Calculated properties

Y3P2Se [P-3m1] | r2SCAN | absorption of a small sphere in water (400 to 700 nm): 7.4 μm²/μm³ | absorption of a small sphere in water (700 to 1350 nm): 20 μm²/μm³
C4H9CuNO3 [P21/c] | r²SCAN+rVV10 | electron mass within layers: 43 m_e | electron density of states mass: 25 m_e | effective density of conduction states at 300 K: 3.1e+21 per cm³ | distance to the next conduction band of its spin: 0.00 eV | hole mass: 46 m_e | hole mass within layers: 35 m_e